First-principles data

Task: estimate the r2SCAN+rVV10 result for Pb substituting for Bi in ScBi2AlO6 in P21/c (1 in 8).
Answer: net spin moment of the cell 1 μB and largest spin moment on one atom 0.165 μB

Q: What does r2SCAN give for W substituting for Bi in Ba2AlBiO6 in Fm-3m (1 in 4)?
A: The lattice constant a is 8.135 Å, the mean distance from the doped site to its 6 nearest neighbours is 1.946 Å and the change in volume per atom is 0.145 %.

Q: What does HSE12 give for a neutral sodium interstitial (Na(i)) in GdNaS2 in No. 166 (28 atoms per supercell)?
A: The net spin moment of the cell is 50 μB and the largest spin moment on one atom is 6.931 μB.

Q: What does PET-MAD-S 1.6 (machine-learned potential) give for the CaBe2Ge2-type Pd2SrSb2(1 0 0) surface (thickness t = 13.9 Å)?
A: The surface energy is 0.69 J/m2.

Q: What does HSE06 give for the (100) surface of Cd5SSe4 in I-4 (9.5 Å film)?
A: The computed smallest direct gap is 1.672 eV.

Task: estimate the r2SCAN result for ordered Al1.5Ga0.5SeSTe in No. 1 (remark: doubtful: two programs disagree under PBEsol).
Answer: volume 27.3 Å³/atom

Q: What does MACE-MPA-0 (machine-learned potential) give for ZnCuAl4O8 in F-43m?
A: The shear modulus (Hill average) is 86.44 GPa, the Young's modulus (Hill average) is 224.1 GPa, the highest zone-centre vibration of the computed cell is 721.7 cm⁻¹, the energy of mixing from ZnAl2O4 and CuAl2O4 in the Fd-3m structure is -0.009 meV/atom, the Poisson's ratio (Hill average) is 0.296 and the longitudinal speed of sound in a polycrystal is 8.214 km/s.

Q: What does WC give for the CrBO4(1 0 0) surface in No. 82 (thickness t = 4.6 Å)?
A: The ionization energy is 6.48 eV.

Task: estimate the LDA result for Zn4NiMg5 in No. 123.
Answer: density of states within about 0.2 eV of the Fermi level 0.340 states/eV per atom

Q: What does evGW0@r2SCAN give for an ultrathin sheet of TeSe2 in No. 12 (3L)?
A: The computed band gap is 1.36 eV.

Q: What does PET-OMat-S (machine-learned potential) give for Co substituting for Fe in V6FeIr in Pm-3 (1 in 4)?
A: The substitution energy is -0.03 eV.

Q: What does MS-B86bl give for the SnCu8(1 0 0) surface in No. 139 (thickness t = 7.8 Å)?
A: The work function is 4.31 eV.

Q: What does SG4 give for Sc4CS3 in No. 65?
A: The formation energy is -1.68 eV/atom.

Task: estimate the AM05+U result for CuMgSrF8 in No. 8 (remark: doubtful: it includes the strain energy of another functional's geometry).
Answer: energy of mixing from Mg2CuF8 and Sr2CuF8 in the C2/m structure 20.52 meV/atom

Q: What does B3LYP give for a neutral oxygen-site vacancy (VO) in NiHg2TeO6 in No. 148 (40 atoms per supercell) (remark: not the ground state)?
A: The computed widest gap near the Fermi level is 1.583 eV, the computed gap between filled and empty levels is 1.583 eV, the net spin moment of the cell is 8 μB and the largest spin moment on one atom is 1.738 μB.

Q: What does HISS give for Sn substituting for Cu in Pt7Cu in Fm-3m (1 in 4) (remark: doubtful)?
A: The density of states within about 0.4 eV of the Fermi level is 0.750 states/eV per atom.

Q: What does HSE06 give for the ordered Cd0.2Zn0.8S0.4Te0.6(0 1 0) surface in No. 8 (thickness t = 4.2 Å)?
A: The mean distance to the nearest neighbour is 2.388 Å, the distance between the film's outermost nuclei is 3.149 Å and the shortest distance between two atoms is 2.264 Å.

Q: What does PET-OMat-S (machine-learned potential) give for the ZnLiKTe2(1 0 0) surface in No. 119 (thickness t = 13.0 Å)?
A: The surface energy is 0.30 J/m2.

Q: What does vdW-DF3-opt2 give for K substituting for Sr (next to 6 Ba and 8 Sr) in Ba3Sr4 in I4/mmm (1 in 20)?
A: The density of states within about 0.4 eV of the Fermi level is 1.461 states/eV per atom.

Q: What does r2SCAN+D3(BJ) give for CdBr2 in R-3m?
A: The computed band gap is 3.50 eV.

Q: What does PBEsol give for As substituting for Se in RbFeSe2 in C2/c (1 in 16)?
A: The substitution energy is 1.45 eV.

Task: estimate the HSE06 result for F substituting for O (site 2 of 4) in Ba2CoSi2O7 in C2/c (1 in 28).
Answer: computed widest gap near the Fermi level 2.289 eV, computed gap between filled and empty levels 2.289 eV, net spin moment of the cell 11 μB and largest spin moment on one atom 2.626 μB

Task: estimate the r2SCAN result for S substituting for Br (next to 2 Th) in a sheet of SrThBr6 (1 in 24) (remark: doubtful).
Answer: electron affinity 6.09 eV

Task: estimate the PBEsol result for nitrogen incorporated on the oxygen sublattice (NO) (5-fold site) in orthorhombic perovskite NbKO3 (sublattice concentration 1/24).
Answer: net spin moment of the cell 1 μB and largest spin moment on one atom 0.545 μB